With DFT-r2SCAN, we obtain for Fr2AgBiBr5Cl (space group I4mm, No. 107) a mean electronic dielectric constant ε∞ of 4.405 and a directionally averaged long-wavelength refractive index of 2.099.
With r2SCAN+D4, we obtain for BaSrZnTeO6 (space group Cm, No. 8) a mean electronic dielectric constant ε∞ of 4.090 and a directionally averaged long-wavelength refractive index of 2.022.
Calculations on KPbF3 (space group Pmmn, No. 59) with DFT-PBEsol yield a mean electronic dielectric constant ε∞ of 2.556 and a directionally averaged long-wavelength refractive index of 1.599.
With r2SCAN+D3(BJ)-ATM, we obtain for KNa2POS3 (space group Cm) (+4.5% biaxial strain in the (001) plane, other dimensions held) a mean electronic dielectric constant ε∞ of 3.077 and a directionally averaged long-wavelength refractive index of 1.754.
Calculations on ordered Ba0.5Ca0.5S2 (space group P2/c, No. 13) with DFT-PBEsol yield a mean electronic dielectric constant ε∞ of 6.045 and a directionally averaged long-wavelength refractive index of 2.459.
Calculations on BaTiN2 (space group P4/nmm, No. 129) with DFT-PBEsol (remark: doubtful) yield a mean electronic dielectric constant ε∞ of 10.88 and a directionally averaged long-wavelength refractive index of 3.299.
Calculations on KTlInTaSe4 (space group I222, No. 23) with r2SCAN+D3(BJ) yield a mean electronic dielectric constant ε∞ of 6.676 and a directionally averaged long-wavelength refractive index of 2.584.
Calculations on Ca4Si2Se7S (space group Pm, No. 6) with DFT-r2SCAN yield a mean electronic dielectric constant ε∞ of 5.364 and a directionally averaged long-wavelength refractive index of 2.316.
With DFT-PBEsol, we obtain for Ba2Lu2O5 (space group Ima2, No. 46) a mean electronic dielectric constant ε∞ of 4.153 and a directionally averaged long-wavelength refractive index of 2.038.
Calculations on TiSi4C5 (space group P3m1, No. 156) with DFT-PBEsol (remark: doubtful) yield a mean electronic dielectric constant ε∞ of 9.858, a mean phonon thermal conductivity κph at a temperature of 300 K of 128.6 W/(m K), a lattice contribution to the thermal conductivity normal to the c axis at 300 K of 175.5 W/(m K), a lattice contribution to the c-axis thermal conductivity at 300 K of 34.75 W/(m K), an average κL at 300 K (isotopically pure) of 145.5 W/(m K) and a directionally averaged long-wavelength refractive index of 3.140.
With DFT-r2SCAN, we obtain for Ga2O3 (space group Pnma, No. 62) (with the lattice vectors of Sc2O3) (remark: doubtful: the cells may differ in a second way, such as a distortion that only some of them made, so their differences needn't come from the stated change) a mean electronic dielectric constant ε∞ of 4.337. When unstrained Ga2O3 (β, C2/m) is measured, the electronic permittivity is 3.53.
With DFT-r2SCAN, we obtain for KHBr2 (space group P6_3/mmc, No. 194) a mean electronic dielectric constant ε∞ of 2.288, a directionally averaged long-wavelength refractive index of 1.512 and an optical anisotropy Δn (ne − no) of 0.251.